Crystal & Space group & Method & Result \\
\hline
VMn4Al3 & P4/mmm & r2SCAN+SOC & magnetic anisotropy energy density -0.19 MJ/m³; magnetic anisotropy energy (MAE) -0.027 meV per magnetic atom \\
VCr3 & P4/mmm & r2SCAN+SOC & magnetic anisotropy energy density 0.10 MJ/m³; magnetic anisotropy energy (MAE) 0.0080 meV per magnetic atom \\
Y3Ni7Pd2 & R-3m & r2SCAN+SOC & magnetic anisotropy energy density -0.068 MJ/m³; magnetic anisotropy energy (MAE) -0.011 meV per magnetic atom \\
ThFe2Ge2 & I4/mmm & r2SCAN+SOC & magnetic anisotropy energy density 1.11 MJ/m³; magnetic anisotropy energy (MAE) 0.31 meV per magnetic atom \\
Ni3Pt & Cmcm & r2SCAN+SOC & magnetic anisotropy energy density 1.29 MJ/m³; magnetic anisotropy energy (MAE) 0.13 meV per magnetic atom; anisotropy field 4.9 T; magnetic hardness parameter 1.91; upper bound on (BH)_max 89 kJ/m³ \\
hexagonal BaVSe3 & - & r2SCAN+SOC & magnetic anisotropy energy density -1.19 MJ/m³; magnetic anisotropy energy (MAE) -0.95 meV per magnetic atom \\
Nb2CoNi3 & P6_3/mmc & r2SCAN+SOC & magnetic anisotropy energy density 0.75 MJ/m³; magnetic anisotropy energy (MAE) 0.36 meV per magnetic atom; anisotropy field 4.2 T; magnetic hardness parameter 2.14; upper bound on (BH)_max 41 kJ/m³ \\
FeNiRh2 & I4/mmm & r2SCAN+SOC & magnetic anisotropy energy density 0.039 MJ/m³; magnetic anisotropy energy (MAE) 0.0062 meV per magnetic atom \\
HfTaCr & Imma & r2SCAN+SOC & magnetic anisotropy energy density 12.8 MJ/m³; magnetic anisotropy energy (MAE) 4.3 meV per magnetic atom \\
Hf6VBi2 & P-62m & r2SCAN+SOC & magnetic anisotropy energy density 0.20 MJ/m³; magnetic anisotropy energy (MAE) 0.25 meV per magnetic atom \\
Co4RhPt3 & C2/m & r2SCAN+SOC & magnetic anisotropy energy density 3.81 MJ/m³; magnetic anisotropy energy (MAE) 0.63 meV per magnetic atom; anisotropy field 8.9 T; magnetic hardness parameter 2.03; upper bound on (BH)_max 231 kJ/m³ \\
Ta2FeCoRh2Zn2 & P-4m2 & r2SCAN+SOC & magnetic anisotropy energy density -1.60 MJ/m³; magnetic anisotropy energy (MAE) -0.55 meV per magnetic atom \\